Computed values

* TiC(001)/P4mm-PbZr0.5Ti0.5O3(001)/TiC(001) capacitor under short-circuit boundary conditions, 16 cation planes thick, ending in (Zr,Ti)O2 below and PbO above, ordered alloy, rock-salt TiC strained to fit the film, abrupt single-domain model, polarized away from the top interface: HSE06 band edges on the r2SCAN+rVV10 line-up (remark: this method missed its lab check; the electrode is strained by up to 7.7%; carriers spilled into the film in r2SCAN+rVV10, so barriers and fields reflect a pinned band edge, not the interface) electron barrier (interface that the polarization points away from) 1.77 eV, electron barrier (interface that the polarization points toward) 0.22 eV, hole barrier (interface that the polarization points away from) 1.79 eV, hole barrier (interface that the polarization points toward) 3.34 eV
* amorphous Si3N4 surface terminated with 4.3 NH2 and 4.3 NH per nm², etch step (*N)3Si(OH) + H2O(g) → (*N)2Si(OH)2 + *NH (H2O breaking the Si-N back bond), cleavage of the 1.79 Å bond of the Si initially coordinated by O at 1.65 Å and N at 1.73, 1.78 and 1.79 Å, cell area 1.16 nm²: r2SCAN+rVV10 (remark: its edge-sharing tetrahedra may be unusually reactive; one patch of a glass that a learned potential made; one site of one small amorphous model; the surface is metastable, as it has a lower form) change in the cell's outward dipole (with the products adsorbed, from the surface before the step) 0.01 e Å
* bare tetragonal SrTiO3(001), TiO2-ended, ordered monolayer of C6H6O (R-OH → RO* + H*, R = phenyl, H* on a surface anion), 4.95 molecules/nm², 3 per cell: rev-vdW-DF2 mean number of bonds to the surface 1 per molecule, mean bond length from the molecule's O to the surface's Ti 1.84 Å
* α-AlF3 (11-20), ligand transfer F* + AlCl(CH3)2 → CH3* + AlFCl(CH3), which hands CH3 to a top Al atom (originally bonded to 5 F), simulation cell with a 1.39 nm² cross-section parallel to the surface: ωB97M-V//r2SCAN+rVV10 (remark: r2SCAN+rVV10 missed its lab check on barriers; a higher saddle may lie on the way; a lower path may exist; a more strongly bound state lies off this path) overall barrier (largest rise from any state to a later one, desorption included) 2.37 eV
* amorphous Ga2O3 (a-Ga2O3), O atom (bonded to 3 Ga at 1.84 to 1.96 Å), no defects, quench #8: r2SCAN with semicore states (remark: such values missed their lab check; a learned potential made the glass) quadrupole coupling C_Q of ¹⁷O 3.04 MHz
* Mo at the coincidence interface of W(001) with TiN(001), substituting on the most open W site, one solute atom per 0.80 nm², matched at 8:9 surface cells, rotated by 45°, TiN strained by -0.2% and -0.2%: r²SCAN (remark: not checked against measurements; an idealized interface, with no sites tried inside the TiN) segregation energy from a substitutional site in bulk W (negative if bound) -0.08 eV
* NbSi2 (P6222), Mo diffusing by the vacancy mechanism, substitutional on the Nb site, paired with a Nb vacancy, chemical potentials limited by the elemental phases or spontaneous vacancy formation, competing compounds neglected: PBEsol on r2SCAN geometries (remark: the same calculation in r2SCAN missed its lab check; an upper bound; diffusion in real samples may be far faster) activation energy of diffusion with equilibrium vacancies (Nb-rich) 8.81 eV, activation energy of diffusion with equilibrium vacancies (Si-rich) 6.83 eV
* p(2×2)-O/Ir(111) (0.25 ML, fcc hollow), O atom (in CO; bonded to C; one of 2 alike) of reacted Cr(CO)6 (split into C4CrO4 (on Ir), CO2 (with O from the slab, with no bond to the surface) and CO (on Ir)), at a coverage of 0.98/nm²: PBEsol ΔSCF on r2SCAN+rVV10 geometries (remark: not checked against measurements; other products may be lower) core-level O 1s binding-energy shift (relative to O bonded to C in gaseous Cr(CO)6, after adding the adsorbate-free surface's work function) -2.23 eV
* Al2O3 (R-3c), decohesion at a (01-12) layer of silicon atoms substituting for aluminum, corundum-type structure, 2.05 Si per nm² or 1 per 2 primitive cells of the plane, neutral cell, cut between atomic planes 1.35 Å apart, with O outermost on both sides: r²SCAN (remark: on a k-mesh that may miss the band edges) calculated band gap (at a rigid opening of 0.25 Å) 1.36 eV, calculated band gap (at a rigid opening of 0.38 Å) 1.31 eV, calculated band gap (at a rigid opening of 0.45 Å) 1.29 eV, calculated band gap (at a rigid opening of 0.65 Å) 1.30 eV, calculated band gap (at a rigid opening of 0.9 Å) 1.36 eV, calculated band gap (at a rigid opening of 1.4 Å) 1.50 eV
* anatase TiO2 (I41/amd), N on O's site, net spin 1 μB at charge 0 and 0 μB at charge -1: HSE06 (remark: one charge is never the lowest (negative U)) transition level above valence band (0/-1) 1.71 eV, transition level below conduction band (0/-1) 1.97 eV [lab value: TiO2 (phase not stated): defect level above the valence band 750 meV, or 0.75 eV (for N, acceptor, N 2p states)]
* free-standing (100) slab of polar orthorhombic (Pca21) ZrO2 with 6 cation layers, polar axis: c, adsorbate: O as peroxide, atoms added per face per cell: 2, cell area: 26 Å²: r2SCAN+rVV10 (remark: not checked against measurements; the bare film is only metastable) energy change from the bare film (per O added as a peroxide, taking up O2, negative if favorable) 0.302 eV, change in ionisation energy from the bare film (from the bulk band edge, mean of both faces) 1.22 eV
* reaction Rh(EtCp)(chd)* + O* → Rh(cyclo[CH2CHCHCHCHCH])(EtCp)* + OH* on Rh(111) precovered with 7.6 O per nm², 1.57 nm² cell, chd: 1,3-cyclohexadiene: harmonic transition-state theory on optB88-vdW//rev-vdW-DF2 (remark: the same calculation in rev-vdW-DF2 missed its lab check on clean surfaces' barriers; the layer rearranges into a lower form than its reference; includes a transfer of charge that depends on the cell, and is probably overstated; the layer has a lower arrangement that the search missed; the search may have missed a lower arrangement of the layer; may be too fast, as any rise to the separated fragments isn't counted) log10 of the forward rate constant in s⁻¹ (200 °C, per site at unit coverages) 6.7, log10 of the forward rate constant in s⁻¹ (300 °C, per site at unit coverages) 7.7, log10 of the forward rate constant in s⁻¹ (400 °C, per site at unit coverages) 8.5
* wurtzite GaN co-doped with Li (16.7% of cation sites) and Ta (16.7% of cation sites), σ = 0, Ga32Li8Ta8N48 SQS (one configuration), homogeneous P reversal, wurtzite → h-BN-like → inverted wurtzite: r2SCAN+rVV10 volume per cation site (at the transition state) 22.69 Å³, c/a ratio (at the transition state) 1.354, calculated band gap (at the transition state) 0.3 eV
* S in place of one Mo atom 1.2 Å below the Si-terminated hexagonal MoSi2(10-11) surface, S relaxes off the site: RPBE on rescaled rev-vdW-DF2 geometries (remark: the same calculation in rev-vdW-DF2 missed its lab check on pure metals) substitution energy (S taken from gaseous H2S minus H2, Mo returned to solid Mo) 1.13 eV, segregation energy (from the like site 4.6 Å deep, negative if this site is favored) -3.26 eV
* pyridine adsorbed on the clean Re(0001) surface, molecular adsorption, coverage 0.95 nm⁻²: rev-vdW-DF2 (remark: the same calculation in r2SCAN+rVV10 missed its lab check) adsorption energy (negative if bound) -2.24 eV
* β-ZrF4(100), ligand transfer F* + SiCl4 → Cl* + SiFCl3, which hands Cl to a top Zr atom (originally bonded to 6 F; already with 1 Cl in place of as many F), 1.54 nm² cell: transition-state theory on ωB97M-V//r2SCAN+rVV10 (remark: r2SCAN+rVV10 missed its lab check on barriers) log10 of the rate of crossing the barrier in s⁻¹ (from the gas at 1 Torr, per free site, 150 °C) -4.3, log10 of the rate of crossing the barrier in s⁻¹ (from the gas at 1 Torr, per free site, 250 °C) -3.4, log10 of the rate of crossing the barrier in s⁻¹ (from the gas at 1 Torr, per free site, 350 °C) -2.8, log10 of the rate constant of crossing the barrier in s⁻¹ (from the adsorbed state, 150 °C) 0.9, log10 of the rate constant of crossing the barrier in s⁻¹ (from the adsorbed state, 250 °C) 2.9, log10 of the rate constant of crossing the barrier in s⁻¹ (from the adsorbed state, 350 °C) 4.3
* CuAu-I ordered In0.5Ga0.5As, He interstitial defect (He_i), atomically ordered alloy, minimum-energy site along the migration pathway: r²SCAN (remark: a rival form or path lies close; not checked against measurements) lowest principal value of the elastic dipole (positive if it expands the crystal) (charge 0) 1.4 eV, middle principal value of the elastic dipole (positive if it expands the crystal) (charge 0) 1.7 eV, highest principal value of the elastic dipole (positive if it expands the crystal) (charge 0) 2.0 eV
* clean θ-TaN(0001) (Ta-terminated), ordered monolayer of the phosphonic acid C6H7O3P (R-PO(OH)2 → RPO3H* + ½ H2, R = phenyl), 3.84 molecules/nm², 2 per cell: BEEF-vdW on rev-vdW-DF2 geometries (remark: this kind of calculation missed its lab check; such changes were mostly too negative; not every molecule is bonded to the surface; a ring has leant over, and binds through its carbons; a proton has passed between the heads, so the equation gives their average form) change in work function on coating -0.17 eV
* a shorted capacitor of tetragonal (P4mm) BaTiO3 (001) between Pt(001) electrodes, 17 cation planes thick, ending in BaO, fcc Pt strained to fit the film, abrupt single-domain model, with Pb in place of all the outermost cations at its top interface, polarized toward the top interface: PBEsol with a finer k-mesh on r2SCAN+rVV10 geometries (remark: the same calculation in HSE06 missed its lab check) electron barrier (interface that the polarization points away from) 0.51 eV, electron barrier (interface that the polarization points toward) 0.44 eV, hole barrier (interface that the polarization points away from) 1.32 eV, hole barrier (interface that the polarization points toward) 1.38 eV
* GaAs(100)-(2×2), ending in As dimers with one H each, C atom (in C5H16NSi, which has no bond to the surface; bonded to 3 H and Si; C-Si 1.85 Å; one of 2 alike) of reacted SiMe3(NMe2) (turned into C5H16NSi (with H from the slab, with no bond to the surface)), at a coverage of 0.78/nm²: r2SCAN ΔSCF on r2SCAN+rVV10 geometries (remark: its lab check passed, but had no case like this; other products may be lower) core-level C 1s binding energy (from the vacuum level of the adsorbate-free surface, calibrated to one measured line) 289.78 eV
* zinc-blende InP (F-43m), C on P's site next to a vacancy of P, charge +1, spin 1/2, about Cs symmetry, nucleus: In with 4 P at 2.55 to 2.59 Å, 4.11 Å from the atom with the most spin, mean of 2 alike: r2SCAN on HSE06 geometries (remark: this charge is never the stable one) net spin on the atom (in its Voronoi cell) 0.008 electrons
* amorphous Ga-Zn-O with Ga:Zn = 1:5, Zn atom (bonded to 4 O; 2.57 Å from the defect) at interstitial H (charge -1; as a hydroxyl; nearest metals Zn at 2.5 Å, Zn at 2.6 Å, Zn at 2.7 Å, Zn at 2.8 Å and Zn at 2.9 Å): r²SCAN (remark: such values missed their lab check; a learned potential made the glass; metals trap two of the electrons, and in HSE06 such forms are almost never as stable as charge +1; includes a lasting rearrangement of the glass; the sign means little, as η is near 1) quadrupole coupling C_Q of ⁶⁷Zn -14.5 MHz, field-gradient asymmetry η 0.92
* one Sr atom on a substrate-free 1H-MoTe2 single layer with an isolated Te vacancy in the upper atomic plane of Te: HSE06+rVV10 on r2SCAN+rVV10 geometries (remark: not checked against measurements; from below, a trap on the path costs more to leave; assumes that the spin changes freely) barrier to pass through the sheet from where it lands (from above) 4.47 eV, barrier to pass through the sheet from where it lands (from below) 2.58 eV
* InAl3P4 (P-43m), Br on P's site, an ordered alloy: r²SCAN Bader charge of the Br atom (defect charge +2) -0.82 e, Bader charge of the Br atom (defect charge 0) -0.88 e
* Ru(C2H5)Cl(CO)3(a) → RuCl(CO)3(a) + C2H5(a), RuAl(110), Al/Ru termination: harmonic transition-state theory on RPBE//rev-vdW-DF2 (remark: a ligand is bound by another atom than usual) log10 of the forward rate constant in s⁻¹ (200 °C) -4.4, log10 of the forward rate constant in s⁻¹ (300 °C) -1.3, log10 of the forward rate constant in s⁻¹ (400 °C) 0.9
* 2H-phase WSe2 (P63/mmc) with 2.08% F-for-Se substitution (dopant concentration 6.7×10²⁰ cm⁻³), 3D bulk layered phase, charge-neutral ordered dopants, undoped r2SCAN+rVV10 cell, dopant site with only a mirror plane (m), no spin-orbit: r2SCAN on r2SCAN+rVV10 geometries (remark: not checked against measurements; another form is close in energy, and other methods may prefer it) dopant scattering potential for electrons (rms matrix element times cell volume, between states 0.64 Å⁻¹ apart and 0.01 eV from the band edge) 34 eV Å³
* Hf(MeCp)2Me(OMe) adsorbed on bare β-Mo2N(001), molecular adsorption, coverage 0.69 nm⁻²: rev-vdW-DF2 (remark: partly dissociated, with a bond stretched by over 18%; the surface is metastable, as it has a lower form) shortest bond from adsorbate Hf to surface Mo 2.92 Å
* the reaction CuH* + H* → Cu* + H2* on Al/Cu-terminated θ-CuAl2(101): r2SCAN+rVV10//rev-vdW-DF2 (remark: the same calculation in rev-vdW-DF2 missed its lab check; the saddle is only one stage's, and another may be higher; DFT didn't follow the whole path) activation barrier from the separately adsorbed reactants 1.11 eV
* C (Fd-3m), Be on C's site, charge +1, spin 3/2, about Td symmetry: r2SCAN on HSE06 geometries (remark: such values missed their lab check; not corrected for spin contamination; values under 150 MHz may be the supercell's) zero-field splitting D (spin-spin part only) 0.00 MHz, size of the zero-field splitting E (spin-spin part only) 0.00 MHz
* HfHF3 + AlH3 → HfH2F2 + AlH2F (gas-phase ligand exchange): CCSD(T)//ωB97X-D3(BJ) (remark: not checked against measurements) reaction enthalpy at 298 K 41.7 kJ/mol
* hexagonal La2O3, substitutional C on the O site (C_O), spin-polarized, total moment 0 μB at charge state +6 and 1 μB at charge state +5, not the lowest-energy structure but a metastable one at charge state +6: DD-r2SCAN (remark: one charge is never the lowest (negative U); an unsure charge correction; such values missed their lab check) vertical emission energy if radiative (electron capture at charge +6) 1.16 eV, vertical photoionization energy (electron release from charge +5) 5.14 eV
* Si–N bond rupture upon H3PO4 attack on the silicon nitride model compound Si(OH)3-NHSiH3 in aqueous media, no additional explicit waters, 1 M etchant, associative pathway: ωB97M-V/SMD//B3LYP-D4 (remark: this method missed its lab check; ωB97M-V's Si-N barriers are far below those from measured etch rates) gas-phase electronic part of the Gibbs energy barrier at 25 °C -8.2 kJ/mol, continuum solvation part of the Gibbs energy barrier at 25 °C -21.4 kJ/mol, zero-point part of the Gibbs energy barrier at 25 °C 10.8 kJ/mol, thermal enthalpy part of the Gibbs energy barrier at 25 °C -1.5 kJ/mol, entropic (-TΔS) part of the Gibbs energy barrier at 25 °C 51.3 kJ/mol